First-principles data

| Formula | Symmetry | Method | Bulk modulus B0 [GPa] |
|---|---|---|---|
| Nb4Ta2C3 | Cm | MACE-MPA-0 (machine-learned potential) | 250 |
| SnCs2I6 double perovskite | - | PBE | 13 |
| HfSiO4 | Cmmm | PBEsol | 259 |
| CoMnTe2 | P-3m1 | PET-OMat-S (machine-learned potential) | 51 |